{"formula": "Ti3CO", "sg": "C2/c", "xc": "r2SCAN", "ΔEf [eV/atom]": -1.57}
{"formula": "Ba3Pt7Au8", "sg": "Cmmm", "xc": "r2SCAN", "ΔEf [eV/atom]": -0.56}